Simulation summary

SCAN predicts that the (11-20) surface of Cs3Cl2Br (P-3m1) (12.4 Å film) has a VBM depth below vacuum of 5.52 eV.
r²SCAN predicts that Rb2BaCd2S4 (C2/m, No. 12) has an electron effective mass m* of 0.31 m0.
r²SCAN predicts that the (11-20) surface of Zr4InGeN2 (P-6m2, No. 187) (6.5 Å thick film) has a surface energy γ of 1.64 J/m^2.
r²SCAN+SOC predicts that the N_i^0 defect in NbTi5Si6 (Immm, No. 71) (supercell size: 24 atoms) has an electronic density of states near the Fermi level (within about 0.4 eV) of 0.507 states/eV per atom.
r²SCAN predicts that the V_Ge^0 defect in ordered Ge0.75Si0.25 (R-3, No. 148) (64-atom supercell, Si-rich conditions) has a defect formation energy of 1.58 eV.
rev-vdW-DF2 predicts that a sheet of Al2Si2P3Br3 (P31m) (3 layers) has a computed bandgap energy of 1.81 eV.
GGA-PBEsol gives AgIn4 (I4/mmm) (remark: without LO-TO splitting) a highest Γ-point phonon frequency of 115 cm-1.
GGA-PBEsol predicts that the (1 0 0) surface of InGa4PAs4 (Imm2, No. 44) (8.1 Å thick film) has an EA of 4.07 eV.